formula & space group & case & theory & remark & A_dip(⁴⁷Ti) (A∥ = A_iso + 2A_dip) [MHz] \\
\hline
4H-carborundum & - & pair made of chlorine at the carbon position and titanium at the silicon position (Cl_C–Ti_Si), 4H polytype, charge 0, spin 1/2, on the quasi-cubic site of C and the quasi-cubic site of Si, about Cs symmetry, nucleus: Ti with 4 C at 1.96 to 2.39 Å, 1 Cl at 2.41 Å and 1 Si at 2.64 Å, part of the defect and with the most spin & r2SCAN on HSE06 geometries & transition-metal guests' couplings missed their lab check; the ground state is unsure; the orbital term is left out, and may be large; in a test radical the isotropic part was over 25% off the all-electron value & 10.4 \\
wurtzite aluminium nitride & P63mc, hexagonal & pair made of scandium at the aluminum position and titanium at the aluminum position (Sc_Al–Ti_Al), charge -1, spin 1, about Cs symmetry, nucleus: Ti with 4 N at 2.03 to 2.22 Å, part of the defect and with the most spin & HSE06 hybrid DFT & transition-metal guests' couplings missed their lab check; the orbital term is left out, and may be large & -4.85 \\
rock-salt magnesium monoxide & - & pair made of titanium at the magnesium position and the oxygen vacancy (Ti_Mg–V_O), charge +1, spin 1/2, about C2v symmetry, nucleus: Ti with 5 O at 2.01 to 2.13 Å, part of the defect and with the most spin & DD-PBE0 on HSE06 geometries & transition-metal guests' couplings missed their lab check; the orbital term is left out, and may be large & 17.2 \\